Calculated properties

When slip by 1/3[-12-10] on (10-10) in BeO [P63mc] (between atomic planes 1.55 Å apart, under 2% compressive biaxial strain in the plane) is calculated with r²SCAN, the length of the slip vector, b is 2.637 Å.
When the γ-line for a rigid shift of 1/3[2-1-10] on the (0001) plane of hexagonal silicon carbide [P6_3mc] (4H polytype, shuffle set, n = 10×10²⁰ cm⁻³) is calculated with r²SCAN, the length of the slip vector, b is 3.078 Å.
We ran r²SCAN on the γ-line for a rigid shift of 1/3[-1-123] on the (11-22) plane of hexagonal aluminum nitride [P6_3mc] (interplanar spacing 1.01 Å at the slip plane) and found that its length of the slip vector, b is 5.869 Å.
When slip by 1/2[1-10] on (111) in InAs [F-43m] (in the shuffle set, under 2% tensile biaxial strain in the plane) is calculated with r²SCAN, the length of the slip vector, b is 4.406 Å.